At the r²SCAN+U level, CdMoF6 (space group R-3) shows a mean atomic volume of 14.8 Å^3/atom.

According to r²SCAN+U, SrCaMnNbO6 (space group I-4m2) has a mean atomic volume of 12.3 Å^3/atom.

At the DFT-r2SCAN level, Sr2BiIrO6 (space group R-3) shows a mean atomic volume of 14.3 Å^3/atom.

At the r²SCAN+rVV10 level, Cs6H4S (space group Cmcm) shows a mean atomic volume of 33.6 Å^3/atom.

According to DFT-r2SCAN, Pd6Sn2Te (space group P-62m) has a mean atomic volume of 17.3 Å^3/atom.

According to DFT-r2SCAN, Pd4Cu3Ag2 (space group C2/m) has a mean atomic volume of 14.3 Å^3/atom.

According to DFT-r2SCAN, TaNi12Ge3 (space group P4/mmm) has a mean atomic volume of 11.3 Å^3/atom.

At the DFT-r2SCAN level, Ba2Ga5Al3 (space group P-4m2) shows a mean atomic volume of 22.8 Å^3/atom.